{"compound": "ATS-SiO2 (360 K, 8 bar)", "system": "adsorptive: pure Cl2", "method": "PBE-D4", "heat of adsorption (−ΔH_ads) [kJ/mol]": 31.8, "intracrystal diffusional barrier [RT]": 2.41, "base-10 logarithm of the Henry's law coefficient in mmol/g/bar": 1.09}